MgTi8S16 (P-3m1, trigonal) by r2SCAN+rVV10 → G-modulus 33.9 GPa, elastic modulus (E) 82.7 GPa, Poisson's coefficient ν 0.22, volumetric mass density 3.21 g cm⁻³, bulk modulus 43.2 GPa, AU 2.3
BaCuBi (P63/mmc) by r2SCAN+rVV10 → G-modulus 30.0 GPa, elastic modulus (E) 73.7 GPa, Poisson's coefficient ν 0.23, volumetric mass density 7.50 g cm⁻³, bulk modulus 44.2 GPa, AU 0.15
SrCa5Zn6 (Cmmm, orthorhombic) by r²SCAN → G-modulus 23.3 GPa, elastic modulus (E) 57.1 GPa, Poisson's coefficient ν 0.23, volumetric mass density 3.73 g cm⁻³, bulk modulus 34.9 GPa, AU 0.55
Pb2PtO6 (Pnnm, orthorhombic) by r²SCAN → G-modulus 47.2 GPa, elastic modulus (E) 123 GPa, Poisson's coefficient ν 0.30, volumetric mass density 9.39 g cm⁻³, bulk modulus 88.4 GPa, AU 2.0
FeSnF6 (P-1) by r2SCAN+U → G-modulus 20.3 GPa, elastic modulus (E) 46.9 GPa, Poisson's coefficient ν 0.16, volumetric mass density 4.36 g cm⁻³, bulk modulus 18.4 GPa, AU 3.4
ScHfCu2 (P4/mmm) by r²SCAN → G-modulus 45.0 GPa, elastic modulus (E) 119 GPa, Poisson's coefficient ν 0.32, volumetric mass density 8.60 g cm⁻³, bulk modulus 110 GPa, AU 0.29
SrMg6Sn2 (P4/mmm, tetragonal) by r²SCAN → G-modulus 25.2 GPa, elastic modulus (E) 62.6 GPa, Poisson's coefficient ν 0.24, volumetric mass density 3.37 g cm⁻³, bulk modulus 40.7 GPa, AU 0.12
Ti6FePd (C2/m, monoclinic) by r²SCAN → G-modulus 54.2 GPa, elastic modulus (E) 143 GPa, Poisson's coefficient ν 0.32, volumetric mass density 5.99 g cm⁻³, bulk modulus 133 GPa, AU 0.55
MnRhAl2 (P4/mmm, tetragonal) by r²SCAN → G-modulus 94.8 GPa, elastic modulus (E) 229 GPa, Poisson's coefficient ν 0.21, volumetric mass density 6.56 g cm⁻³, bulk modulus 130 GPa, AU 0.96
LaY3Rh4 (R-3m, rhombohedral) by r²SCAN → G-modulus 20.0 GPa, elastic modulus (E) 56.6 GPa, Poisson's coefficient ν 0.41, volumetric mass density 8.19 g cm⁻³, bulk modulus 108 GPa, AU 0.66
Pd3Se2 (R32) by r²SCAN → G-modulus 33.1 GPa, elastic modulus (E) 89.1 GPa, Poisson's coefficient ν 0.35, volumetric mass density 8.38 g cm⁻³, bulk modulus 97.5 GPa, AU 0.64
BaPt3In4 (P4/mmm) by r²SCAN → G-modulus 25.4 GPa, elastic modulus (E) 69.7 GPa, Poisson's coefficient ν 0.37, volumetric mass density 10.5 g cm⁻³, bulk modulus 89.8 GPa, AU 0.20
Sr3Fe2GeO9 (P-3m1, trigonal) by r2SCAN+U → G-modulus 108 GPa, elastic modulus (E) 264 GPa, Poisson's coefficient ν 0.23, volumetric mass density 5.77 g cm⁻³, bulk modulus 161 GPa, AU 0.10
Y6ZnTe3S2 (C2/m, monoclinic) by r2SCAN+rVV10 → G-modulus 42.9 GPa, elastic modulus (E) 107 GPa, Poisson's coefficient ν 0.25, volumetric mass density 5.65 g cm⁻³, bulk modulus 71.2 GPa, AU 1.1
Sc2Zn16Sn (R3m, rhombohedral) by r²SCAN → G-modulus 55.7 GPa, elastic modulus (E) 139 GPa, Poisson's coefficient ν 0.25, volumetric mass density 7.08 g cm⁻³, bulk modulus 92.6 GPa, AU 0.05
Ta4WRu (P4/mmm) by r²SCAN → G-modulus 92.2 GPa, elastic modulus (E) 246 GPa, Poisson's coefficient ν 0.33, volumetric mass density 16.6 g cm⁻³, bulk modulus 245 GPa, AU 0.02
Ti5Co4Ni (P4/mmm, tetragonal) by r²SCAN → G-modulus 78.1 GPa, elastic modulus (E) 202 GPa, Poisson's coefficient ν 0.29, volumetric mass density 6.64 g cm⁻³, bulk modulus 162 GPa, AU 0.01
MgMnAsO6 (P-31c) by r2SCAN+U → G-modulus 69.6 GPa, elastic modulus (E) 181 GPa, Poisson's coefficient ν 0.30, volumetric mass density 4.66 g cm⁻³, bulk modulus 139 GPa, AU 0.85
Ca2Pd3GaSi4 (P-4m2, tetragonal) by r²SCAN → G-modulus 36.8 GPa, elastic modulus (E) 99.1 GPa, Poisson's coefficient ν 0.35, volumetric mass density 5.51 g cm⁻³, bulk modulus 107 GPa, AU 0.23
CaNi4Sn12 (Im-3, cubic) by r²SCAN → G-modulus 21.6 GPa, elastic modulus (E) 59.3 GPa, Poisson's coefficient ν 0.37, volumetric mass density 7.29 g cm⁻³, bulk modulus 76.3 GPa, AU 2.1
ScVC2 (P63/mmc, hexagonal) by r²SCAN → G-modulus 151 GPa, elastic modulus (E) 367 GPa, Poisson's coefficient ν 0.21, volumetric mass density 4.70 g cm⁻³, bulk modulus 214 GPa, AU 0.05
FeGaTeO6 (P-31c, trigonal) by r2SCAN+U → G-modulus 97.5 GPa, elastic modulus (E) 249 GPa, Poisson's coefficient ν 0.28, volumetric mass density 6.09 g cm⁻³, bulk modulus 184 GPa, AU 0.11
La9YIn2 (P4/mmm) by r²SCAN → G-modulus 19.1 GPa, elastic modulus (E) 47.7 GPa, Poisson's coefficient ν 0.25, volumetric mass density 6.34 g cm⁻³, bulk modulus 31.8 GPa, AU 0.44
LuBi3O6 (R-3, rhombohedral) by r²SCAN → G-modulus 34.7 GPa, elastic modulus (E) 87.3 GPa, Poisson's coefficient ν 0.26, volumetric mass density 8.83 g cm⁻³, bulk modulus 60.1 GPa, AU 0.15
full-Heusler Co2MnSi by r²SCAN → G-modulus 129 GPa, elastic modulus (E) 328 GPa, Poisson's coefficient ν 0.27, volumetric mass density 7.66 g cm⁻³, bulk modulus 238 GPa, AU 0.53
BaAu2Te2S6 (P-1, triclinic) by r2SCAN+rVV10 → G-modulus 5.3 GPa, elastic modulus (E) 13.7 GPa, Poisson's coefficient ν 0.28, volumetric mass density 4.84 g cm⁻³, bulk modulus 6.2 GPa, AU 9.2
Ba2SbO2Se2 (I4/mmm, tetragonal) by r²SCAN → G-modulus 30.2 GPa, elastic modulus (E) 76.8 GPa, Poisson's coefficient ν 0.27, volumetric mass density 5.99 g cm⁻³, bulk modulus 52.1 GPa, AU 2.0
Ba2TiSe4 (I4/mmm, tetragonal) by r2SCAN+rVV10 → G-modulus 26.3 GPa, elastic modulus (E) 68.0 GPa, Poisson's coefficient ν 0.29, volumetric mass density 5.29 g cm⁻³, bulk modulus 54.6 GPa, AU 0.31
Ba4Cr2TaS9 (P321, trigonal) by r²SCAN → G-modulus 30.4 GPa, elastic modulus (E) 76.8 GPa, Poisson's coefficient ν 0.26, volumetric mass density 4.82 g cm⁻³, bulk modulus 52.9 GPa, AU 0.19
BiCu6O8 (Fm-3m, cubic) by r²SCAN → G-modulus 42.8 GPa, elastic modulus (E) 116 GPa, Poisson's coefficient ν 0.36, volumetric mass density 5.93 g cm⁻³, bulk modulus 139 GPa, AU 0.01
TaMo (Cmmm) by r²SCAN → G-modulus 78.2 GPa, elastic modulus (E) 211 GPa, Poisson's coefficient ν 0.35, volumetric mass density 13.8 g cm⁻³, bulk modulus 234 GPa, AU 0.80
CaLa3Fe4O12 (Pm, monoclinic) by r2SCAN+U → G-modulus 80.4 GPa, elastic modulus (E) 209 GPa, Poisson's coefficient ν 0.30, volumetric mass density 6.10 g cm⁻³, bulk modulus 172 GPa, AU 0.14